Calculated properties

Formula & Symmetry & Functional & Remark & Energy relative to the composition-weighted average of Li$_2$S and Na$_2$S in their Fm$\bar{3}$m forms [meV/atom] \\
\hline
Na7LiS4 & P-43m & r²SCAN & doubtful: it includes the strain energy of another functional's geometry & 21.59 \\